Simulation summary

At the r2SCAN level, rock salt strontium telluride in No. 225 shows a κL along the highest-κ direction at room temperature (r2SCAN, BTE) of 9.94 W/mK and a fraction of bulk lattice thermal conductivity retained at a grain size of 50 nm at room temperature (r2SCAN) of 54.2 %.

According to Boltzmann equation in the hybrid HSE06, tetragonal Ag2CuSbSe4 in No. 82 (temperature: 300) has a mean frequency-normalised phonon linewidth at room temperature from HSE06 Boltzmann transport of 8.60 %.

According to r2SCAN, cubic U3Ni3Sn4(310) surface in No. 220 has a surface energy γ of 1.3 J m⁻².

According to HSE06, monoclinic Ag2ZnSiS4 in No. 7 (temperature: 300) has a c-axis lattice thermal conductivity at room temperature from the Boltzmann transport equation with HSE06 of 0.85 W/mK.

According to r2SCAN, monoclinic LaAgTe2 in No. 14 has a shear modulus G of 21 GPa and an elastic modulus (E) of 55 GPa.

According to r2SCAN, tetragonal RuIr3 in No. 139 has a current spin polarisation (positive for majority spin) of 0.00 %, a lowest plasma frequency ωp along any direction of 9.71 eV, a largest principal plasma frequency of 9.91 eV, a resistivity scaling figure of merit ρ0 × λ of 4.2 10⁻¹⁶ Ω m², a product of bulk resistivity and mean free path along the most favourable axis of 4.1 10⁻¹⁶ Ω m² and a worst-axis ρλ product of 4.4 10⁻¹⁶ Ω m².

At the rev-vdW-DF2 level, monoclinic cesium tetrachloroaurate (CsAuCl4) in No. 15 shows a formation enthalpy of -1.1 eV/atom.

At the r2SCAN level, tetragonal EuIrSi3 in No. 107 shows a shear modulus G of 65 GPa and an elastic modulus (E) of 167 GPa.

According to r2SCAN, cubic Bi12ScO20 in No. 197 has a density of 9.07 g/cm³, a ΔE vs. competing phases of 47 meV atom⁻¹, an atomisation energy per atom of 4.09 eV/atom and a density of states at the Fermi energy of 0.35 per eV per atom.

According to r2SCAN, orthorhombic YFe5B2(112) surface in No. 71 has a surface energy γ of 2.4 J m⁻².

At the r2SCAN level, tetragonal Mg3Ag2 in No. 139 shows a r2SCAN resistivity of a square wire of width 8 nm at room temperature, including any spin-orbit correction of 14.3 μΩ·cm, a r2SCAN Drude scattering time τ of electrons at room temperature, including any SOC correction of 18.6 fs, a phonon contribution to the resistivity at 77 K from Ziman's formula with the r2SCAN functional and any spin-orbit coupling (SOC) correction of 0.81 μΩ·cm, a Drude plasma frequency from r2SCAN, SOC-corrected where applicable of 7.77 eV, a (1/ρ)(dρ/dT) of the phonon-limited resistivity at room temperature in r2SCAN with any SOC correction of 0.356 % per K and a ρ_max/ρ_min over crystal directions of 1.09.

According to Boltzmann equation in the hybrid HSE06, orthorhombic SrCd3O4 in No. 44 (temperature: 300) has a mean frequency-normalised phonon linewidth at room temperature from HSE06 Boltzmann transport of 9.38 %.

According to r2SCAN, B2 ScAl in Pm-3m has a density of 3.12 g/cm³, a ΔE vs. competing phases of 6 meV atom⁻¹, an atomisation energy per atom of 4.28 eV/atom and a density of states at the Fermi energy of 0.36 per eV per atom.

According to r2SCAN, the (010) surface of MAB phase Mn2AlB2 in Cmmm has an E_vac − EF of 4.0 eV.

According to r²SCAN, from the Fermi surface, monoclinic Y6C2N in No. 12 has an average plasma frequency ωp of 2.61 eV.

At the r2SCAN level, hexagonal ScRh6Ge4(11-21) surface in No. 187 shows a surface energy γ of 1.8 J m⁻².

At the Boltzmann equation in r²SCAN+rVV10 level, HgGa2GeAs4 in I-42m shows a r2SCAN BTE coherent share of κ_lat at room temperature of 1.41 %, a κph anisotropy ratio (max/min, 300 K, r2SCAN-BTE) of 1.13, a minimum principal component of κph(300 K) from the BTE at the r²SCAN level of 5.34 W/mK, an average phonon broadening relative to mode frequency at room temperature from the BTE with the r2SCAN functional of 1.20 % and a direction-averaged lattice thermal conductivity κL at room temperature from dispersion-corrected r2SCAN of 5.82 W/mK.

At the r2SCAN level, the (11-3) surface of Ba2SrMoO6 in P21/c shows a surface energy γ of 0.8 J m⁻².

According to r2SCAN, tetragonal Ti4Re3Ni in No. 123 has a density of 11.47 g/cm³, a ΔE vs. competing phases of 18 meV atom⁻¹, an atomisation energy per atom of 6.20 eV/atom and a density of states at the Fermi energy of 0.57 per eV per atom.

At the Meep, on r²SCAN level, monoclinic Hf5C4N in No. 12 shows a wire-grid extinction ratio (ER) at λ = 365 nm of 21.8 dB and a wire grid polarizer transmission (365 nm) of 67 %.

According to Meep, on PBEsol, orthorhombic HfZnAl in No. 74 (gap: HSE06, wavelength: 365, period: 100, width: 30, height: 150) has a wire-grid extinction ratio (ER) at λ = 365 nm of 34.2 dB and a wire grid polarizer transmission (365 nm) of 65 %.

According to r2SCAN, orthorhombic Ti2AlGe3 in No. 38 has a λ × mean-squared phonon energy of 142 meV² and a r2SCAN logarithmically averaged phonon energy ħω_log, with the spin-orbit coupling correction if any of 22.5 meV.

According to r2SCAN, brannerite-type magnesium metavanadate(11-2) surface has a surface energy γ of 0.9 J m⁻².

At the Boltzmann equation in PBEsol level, hexagonal barium hexagallate (BaGa12O19) in No. 186 (temperature: 300) shows a mean relative phonon linewidth at room temperature (BTE, PBEsol) of 3.36 % and a relative contribution of phonon coherences to the lattice thermal conductivity at room temperature (BTE, PBEsol) of 24.19 %.